First-principles data

At the r2SCAN+rVV10//rev-vdW-DF2 level, AlCpCl2 adsorbed on Al/Cu-terminated η2-CuAl(001) (axes b < c < a) (remark: the same calculation in rev-vdW-DF2 missed its lab check on binding energies) shows a harmonic free energy of adsorption at 10 Pa (200 °C) of -0.94 eV, a harmonic free energy of adsorption at 10 Pa (300 °C) of -0.67 eV and a harmonic free energy of adsorption at 10 Pa (400 °C) of -0.41 eV. At the r2SCAN+rVV10//rev-vdW-DF2 level, surface-bound SiHF$_3$ on (210)-oriented HfSi (silicon termination, axial lengths b < c < a) (remark: the same calculation in rev-vdW-DF2 missed its lab check on binding energies; some starts fell apart, so it may be short-lived) shows a harmonic free energy of adsorption at 10 Pa (200 °C) of 0.04 eV, a harmonic free energy of adsorption at 10 Pa (300 °C) of 0.30 eV and a harmonic free energy of adsorption at 10 Pa (400 °C) of 0.55 eV. According to rev-vdW-DF2, HCHO adsorbed on Rh(100) (remark: this method missed its lab check on binding energies) has a harmonic free energy of adsorption at 10 Pa (200 °C) of -0.25 eV, a harmonic free energy of adsorption at 10 Pa (300 °C) of 0.01 eV and a harmonic free energy of adsorption at 10 Pa (400 °C) of 0.27 eV. At the optB88-vdW//rev-vdW-DF2 level, Al(CH$_3$CH(CH$_2$)CH$_3$)2F adsorbed on a (100)-oriented, aluminum-terminated NiAl substrate (remark: the same calculation in rev-vdW-DF2 missed its lab check on binding energies; some starts fell apart, so it may be short-lived) shows a harmonic free energy of adsorption at 10 Pa (200 °C) of -1.17 eV, a harmonic free energy of adsorption at 10 Pa (300 °C) of -0.87 eV and a harmonic free energy of adsorption at 10 Pa (400 °C) of -0.57 eV. According to r2SCAN+rVV10//rev-vdW-DF2, Mo(PF3)6 adsorbed on Mo/Si-terminated tetragonal MoSi2(110) (remark: the same calculation in rev-vdW-DF2 missed its lab check on binding energies) has a harmonic free energy of adsorption at 10 Pa (200 °C) of 0.62 eV, a harmonic free energy of adsorption at 10 Pa (300 °C) of 0.89 eV and a harmonic free energy of adsorption at 10 Pa (400 °C) of 1.17 eV. According to optB88-vdW//rev-vdW-DF2, CHCF on Ir(100) (remark: the same calculation in rev-vdW-DF2 missed its lab check on binding energies) has a harmonic free energy of adsorption at 10 Pa (200 °C) of -2.98 eV, a harmonic free energy of adsorption at 10 Pa (300 °C) of -2.71 eV and a harmonic free energy of adsorption at 10 Pa (400 °C) of -2.44 eV. According to rev-vdW-DF2, Al(hfac)Cl2 adsorbed on Al/Cu-terminated θ-CuAl2(101) (hfac: hexafluoroacetylacetonate) (remark: this method missed its lab check on binding energies; the surface itself rearranges) has a harmonic free energy of adsorption at 10 Pa (200 °C) of -0.22 eV, a harmonic free energy of adsorption at 10 Pa (300 °C) of 0.08 eV and a harmonic free energy of adsorption at 10 Pa (400 °C) of 0.37 eV. According to RPBE//rev-vdW-DF2, CHCCHCHCHO on Pt(111) (remark: the same calculation in rev-vdW-DF2 missed its lab check on binding energies) has a harmonic free energy of adsorption at 10 Pa (200 °C) of 0.14 eV, a harmonic free energy of adsorption at 10 Pa (300 °C) of 0.46 eV and a harmonic free energy of adsorption at 10 Pa (400 °C) of 0.79 eV. At the rev-vdW-DF2 level, Al(dmap)I2 adsorbed on Al-terminated Ni2Al3(10-11) (dmap: 1-dimethylamino-2-propoxide) (remark: this method missed its lab check on binding energies; some starts fell apart, so it may be short-lived) shows a harmonic free energy of adsorption at 10 Pa (200 °C) of -0.64 eV, a harmonic free energy of adsorption at 10 Pa (300 °C) of -0.35 eV and a harmonic free energy of adsorption at 10 Pa (400 °C) of -0.06 eV. At the rev-vdW-DF2 level, HN(CH$_3$)$_2$/NiSi(010) (Ni/Si-terminated, axis convention b < a < c) (remark: this method missed its lab check on binding energies) shows a harmonic free energy of adsorption at 10 Pa (200 °C) of -0.12 eV, a harmonic free energy of adsorption at 10 Pa (300 °C) of 0.14 eV and a harmonic free energy of adsorption at 10 Pa (400 °C) of 0.40 eV.